Computed values

- NaInTe2 (sodium indium telluride) (space group I-42d): r2SCAN+rVV10 volumetric mass density 4.39 g/cm^3, signed distance to the hull of all other phases (positive above) 23 meV per atom, E_coh per atom 2.90 eV atom⁻¹
- YSiHBrF3 (space group P2/m): r2SCAN volumetric mass density 3.02 g/cm^3, signed distance to the hull of all other phases (positive above) 89 meV per atom, E_coh per atom 4.80 eV atom⁻¹
- Fe-Co-Ga compound Fe4CoGa (space group P4/mmm): r2SCAN volumetric mass density 8.17 g/cm^3, signed distance to the hull of all other phases (positive above) 80 meV per atom, E_coh per atom 4.45 eV atom⁻¹, DOS at the Fermi level 0.54 per eV per atom
- ZrTi2O6 (zirconium titanium oxide) (space group P1): r2SCAN+rVV10 volumetric mass density 4.84 g/cm^3, signed distance to the hull of all other phases (positive above) 32 meV per atom, E_coh per atom 7.15 eV atom⁻¹; vs experiment: ZrTi2O6 (srilankite, Pbcn): density 4.77 g/cm³
- Nd3N2S (space group P-3m1): r2SCAN volumetric mass density 7.11 g/cm^3, signed distance to the hull of all other phases (positive above) -6 meV per atom, DOS at the Fermi level 0.18 per eV per atom
- ErZrRuIr (space group F-43m): HSE06 volumetric mass density 12.68 g/cm^3, signed distance to the hull of all other phases (positive above) 51 meV per atom
- Zr-Mo compound Zr5Mo (space group C2/m): r2SCAN volumetric mass density 7.04 g/cm^3, signed distance to the hull of all other phases (positive above) 60 meV per atom, E_coh per atom 5.65 eV atom⁻¹, DOS at the Fermi level 1.06 per eV per atom
- Cs2HgZn2SnTe6 (space group C2/c): r2SCAN+rVV10 volumetric mass density 5.45 g/cm^3, signed distance to the hull of all other phases (positive above) 7 meV per atom, E_coh per atom 2.67 eV atom⁻¹
- Cd2ZnBr6 (cadmium zinc bromide) (space group P-31m): r2SCAN volumetric mass density 4.85 g/cm^3, signed distance to the hull of all other phases (positive above) 28 meV per atom, E_coh per atom 2.32 eV atom⁻¹
- TiBeGe (titanium beryllium germanide) (space group P6_3/mmc): PBEsol volumetric mass density 5.51 g/cm^3, signed distance to the hull of all other phases (positive above) 32 meV per atom, DOS at the Fermi level 0.25 per eV per atom
- Au-Zn compound AuZn2 (space group P-62m): r2SCAN volumetric mass density 11.59 g/cm^3, signed distance to the hull of all other phases (positive above) 29 meV per atom, E_coh per atom 2.29 eV atom⁻¹, DOS at the Fermi level 0.23 per eV per atom
- YW2Si2C (space group P4/mmm): r2SCAN volumetric mass density 9.31 g/cm^3, signed distance to the hull of all other phases (positive above) 85 meV per atom, E_coh per atom 6.55 eV atom⁻¹, DOS at the Fermi level 0.37 per eV per atom
- Ta4GeSi7 (space group C2): PBEsol volumetric mass density 9.44 g/cm^3, signed distance to the hull of all other phases (positive above) 47 meV per atom, DOS at the Fermi level 0.32 per eV per atom
- Mg2Ti3C2O3 (space group R-3m): r2SCAN volumetric mass density 4.47 g/cm^3, signed distance to the hull of all other phases (positive above) 14 meV per atom, E_coh per atom 6.29 eV atom⁻¹, DOS at the Fermi level 0.20 per eV per atom
- Sc6MoO12 (scandium molybdenum oxide) (space group R-3): r2SCAN volumetric mass density 4.31 g/cm^3, signed distance to the hull of all other phases (positive above) 9 meV per atom, E_coh per atom 6.86 eV atom⁻¹
- Bi13Sb2 (bismuth antimonide) (space group P-3m1): r2SCAN+rVV10 volumetric mass density 9.63 g/cm^3, signed distance to the hull of all other phases (positive above) 59 meV per atom, E_coh per atom 2.52 eV atom⁻¹, DOS at the Fermi level 0.57 per eV per atom
- Ta4C3SCl (space group P3m1): r2SCAN volumetric mass density 10.97 g/cm^3, E_coh per atom 7.41 eV atom⁻¹, DOS at the Fermi level 0.345 per eV per atom
- NiPSe (space group Pbcn): r2SCAN+rVV10 volumetric mass density 5.46 g/cm^3, signed distance to the hull of all other phases (positive above) 46 meV per atom, E_coh per atom 4.07 eV atom⁻¹
- Sc3ZnC (scandium zinc carbide) (space group Pm-3m): r2SCAN volumetric mass density 3.87 g/cm^3, signed distance to the hull of all other phases (positive above) 11 meV per atom, DOS at the Fermi level 0.60 per eV per atom
- Sc3Ru4Sn (space group Im-3m): r2SCAN volumetric mass density 8.43 g/cm^3, signed distance to the hull of all other phases (positive above) -34 meV per atom, E_coh per atom 5.64 eV atom⁻¹, DOS at the Fermi level 0.57 per eV per atom
- SnS (space group Pca21): r2SCAN+rVV10 volumetric mass density 4.63 g/cm^3, E_coh per atom 3.74 eV atom⁻¹; vs experiment: SnS (Pnma): cohesive energy 682 kJ/mol (heats of formation); SnS (orthorhombic, Pnma): density 5.08 g/cm³
- VCoB3 (vanadium cobalt boride) (space group Cmcm): r2SCAN volumetric mass density 6.14 g/cm^3, signed distance to the hull of all other phases (positive above) -4 meV per atom, E_coh per atom 6.19 eV atom⁻¹, DOS at the Fermi level 0.34 per eV per atom
- AlAs7 (aluminum arsenide) (space group P2_13): r2SCAN+rVV10 volumetric mass density 4.54 g/cm^3, signed distance to the hull of all other phases (positive above) 171 meV per atom, E_coh per atom 3.13 eV atom⁻¹
- Na-Mg-Bi compound NaMg2Bi2 (space group C2/m): r2SCAN+rVV10 volumetric mass density 5.57 g/cm^3, signed distance to the hull of all other phases (positive above) 56 meV per atom, E_coh per atom 2.33 eV atom⁻¹, DOS at the Fermi level 0.12 per eV per atom
- Ra3Ac(BO3)3 (space group R-3): r2SCAN volumetric mass density 6.87 g/cm^3, signed distance to the hull of all other phases (positive above) 1 meV per atom, E_coh per atom 6.30 eV atom⁻¹
- Ca2RhVO6 (space group P21/c): r2SCAN+U volumetric mass density 5.03 g/cm^3, signed distance to the hull of all other phases (positive above) 61 meV per atom
- iron palladium (space group P4/mmm): r2SCAN volumetric mass density 9.84 g/cm^3, signed distance to the hull of all other phases (positive above) 4 meV per atom, E_coh per atom 4.50 eV atom⁻¹, DOS at the Fermi level 0.62 per eV per atom
- LiCu2Bi7Sb2 (lithium copper bismuth antimonide) (space group P3m1): r2SCAN+rVV10 volumetric mass density 8.75 g/cm^3, E_coh per atom 2.79 eV atom⁻¹, DOS at the Fermi level 0.148 per eV per atom
- Ag3TaTe4 (silver tantalum telluride) (space group P-43m): r2SCAN+rVV10 volumetric mass density 6.55 g/cm^3, signed distance to the hull of all other phases (positive above) 0 meV per atom, E_coh per atom 3.70 eV atom⁻¹
- Ta2O3F3 (space group R-3m): r2SCAN volumetric mass density 6.23 g/cm^3, signed distance to the hull of all other phases (positive above) 26 meV per atom, E_coh per atom 6.61 eV atom⁻¹, DOS at the Fermi level 0.30 per eV per atom
- Pd3CuH4 (palladium copper hydride) (space group Pbam): r2SCAN volumetric mass density 9.26 g/cm^3, signed distance to the hull of all other phases (positive above) 74 meV per atom, E_coh per atom 3.21 eV atom⁻¹, DOS at the Fermi level 0.18 per eV per atom
- Mn-Fe-Co compound MnFeCo4 (space group P3m1): r2SCAN volumetric mass density 8.35 g/cm^3, signed distance to the hull of all other phases (positive above) 14 meV per atom, E_coh per atom 4.61 eV atom⁻¹, DOS at the Fermi level 0.62 per eV per atom